Simulation summary

## Hg$_{2}$Al$_{3}$GaSe$_{4}$Te$_{4}$ (C2)
r2SCANh results
remark: doubtful: it includes the strain energy of another functional's geometry
alloy formation enthalpy from the C2 parent compounds HgGa$_{2}$Se$_{2}$Te$_{2}$ and HgAl$_{2}$Se$_{2}$Te$_{2}$: 0.102 meV/atom

## La$_{2}$NiCuGe$_{2}$ (P$\bar{6}$m2), substitutional zirconium on the lanthanum site, 1 in 8
PET-MAD-S 1.6 (machine-learned potential) results
energy of substitution: 0.78 eV

## Cs$_{2}$CaZn$_{2}$Se$_{4}$ (C2/m)
DFT (r2SCAN) results
mean atomic volume: 29.9 Å³ per atom

## CaCo3B2 (P6/mmm), Lu substituting for Ca, 1 in 6
r2SCAN+SOC results
DOS within ~0.4 eV of E$_{F}$: 0.405 states/eV per atom

## Al$_{6}$P$_{2}$As$_{3}$Sb (Pmm2), neutral interstitial fluorine, 24-atom cell
BEEF-vdW results
theoretical largest energy gap near the Fermi level: 0.615 eV
theoretical energy gap between occupied and unoccupied states: 0.000 eV

## TiNi$_{2}$Al$_{5}$, film, in (100) orientation,, about 8 Å thick (on the ordered crystal's own axes), with Si for the outermost Al
hybrid DFT (HSE06) results
theoretical band-gap energy: 0.00 eV

## scheelite-type ScVO$_{4}$ (I4$_{1}$/a), (0 0 1) surface plane, 10.6 Å film
r2SCAN+D3(BJ)-ATM results
specific surface energy: 0.86 J/m2

## Hf$_{4}$SnS$_{10}$ (C2/m), atomically thin sheet, 2 layers
rev-vdW-DF2 results
conduction band minimum below the vacuum level: 5.70 eV

## NiBi$_{2}$O$_{6}$ (P4$_{2}$/mnm), (0 0 1) surface plane, 4.9 Å film
hybrid DFT (HSE06) results
largest local magnetic moment (spin contribution): 0.491 Bohr magnetons

## CBiO3 (R-3m), sheet, 2 layers
rev-vdW-DF2 results
theoretical smallest valence-to-conduction band gap at the same k-point: 2.214 eV

## Mg$_{2}$Sc$_{6}$C (Fm$\bar{3}$m), neutral magnesium vacancy, 36-atom cell
DFT (LDA) results
remark: doubtful: the average over energy may be far from the value at the Fermi level itself, and can even change the other way
DOS within ~0.4 eV of E$_{F}$: 1.245 states/eV per atom

## La6In2Al (P31m), neutral In vacancy, 27-atom cell
hybrid DFT (HSE06) results
DOS within ~0.4 eV of E$_{F}$: 0.918 states/eV per atom

## BaAg$_{3}$Te$_{3}$ (R$\bar{3}$), neutral barium vacancy, 28-atom cell
HISS results
DOS within ~0.4 eV of E$_{F}$: 0.641 states/eV per atom

## Zn$_{2}$OSe (I$\bar{4}$2d), substitutional arsenic on the selenium site, 1 in 8
hybrid DFT (HSE06) results
remark: doubtful: it includes the strain energy of another functional's geometry
energy of substitution: 2.31 eV

## La$_{3}$RuIn, film, in (10$\bar{1}$0) orientation,, about 13 Å thick (on the ordered crystal's own axes)
DFT (r2SCAN) results
DOS within ~0.2 eV of E$_{F}$: 0.724 states/eV per atom

## RuIrCu (P4/nmm)
MACE-MPA-0 (machine-learned potential) results
E$_{form}$: 0.04 eV per atom

## ZnCd4S4Se (P1)
SevenNet-0+D3(BJ) (machine-learned potential) results
K$_{0}$: 60 GPa

## TaWIr6 (P-6m2)
DFT (PBEsol) results
DOS within ~0.4 eV of E$_{F}$: 0.443 states/eV per atom

## ordered PdSe$_{0.75}$S$_{1.25}$ (P3m1)
HSE06+D3(BJ) results
E$_{form}$: -0.33 eV per atom

## Heusler TiCu$_{2}$Al, substitutional zirconium on the titanium site, 1 in 8
WC results
remark: doubtful: it includes the strain energy of another functional's geometry
energy of substitution: -0.05 eV

## Cu$_{3}$In (I4/mmm), (1 0 0) surface plane, 7.6 Å film
DFT (PBEsol) results
vacuum work function: 4.42 eV

## NbRu$_{2}$RhAl$_{2}$ (P4mm), substitutional silver on the ruthenium site (14-fold site), 1 in 8
DFT (r2SCAN) results
energy of substitution: 1.85 eV

## YAgSnTe3 (P21/m), (010) surface, 8.5 Å film
hybrid DFT (HSE06) results
average nearest-neighbor distance: 2.880 Å
slab thickness between the outermost nuclei: 7.597 Å
minimum interatomic distance: 2.753 Å

## Pt2AuCu3Pd2 (Fmmm)
DFT (LDA) results
remark: doubtful: it includes the strain energy of another functional's geometry
alloy formation enthalpy from the I4/mmm parent compounds Pt$_{2}$AuCu$_{5}$ and Pt$_{2}$AuPd$_{5}$: 12.63 meV/atom